{"compound": "LaTiAu2Ga", "space_group": "I-4m2", "method": "PET-MAD-S 1.6 (machine-learned potential)", "lowest zone-center optical phonon frequency (negative if imaginary) [1/cm]": 64.98}